With r2SCAN+D4, we obtain for C₈H₆O₄S₂ (space group P1̄, no. 2) an atomic volume of 10.8 Å³ per atom.
Calculations on NaSeCN (space group Pnma) with DFT-PBE yield an atomic volume of 21.9 Å³ per atom.
Calculations on Ra6Sb2Se3 (space group C2/m) with DFT (r2SCAN) yield an atomic volume of 48.8 Å³ per atom.
Calculations on SrAgGe (space group R32, no. 155) with DFT (r2SCAN) yield an atomic volume of 24.7 Å³ per atom.